* tetragonal Sb₂O₂Se in I4/mmm, #139: HSE06 (remark: doubtful: it includes the strain energy of another functional's geometry) heat of formation -0.81 eV per atom
* tetragonal InCu₃Sb₂ in I4/mmm, #139: TM heat of formation 0.16 eV per atom